Simulation summary

orthorhombic Y<sub>6</sub>GaS<sub>4</sub> [Cmcm, No. 63]; r2SCAN; ε″ (interband, 0.5 eV) 68; ε″ (interband, 0.75 eV) 37; ε″ (interband, 1 eV) 27; ε″ (interband, 1.25 eV) 22; ε″ (interband, 1.5 eV) 16; ε″ (interband, 2 eV) 11